Hg4Zn4SeSTe6 [P1] was studied in N12, where its Hg2Zn2STe3–Hg2Zn2SeTe3 mixing energy (Cm endmembers as reference) equals 0.057 meV per atom.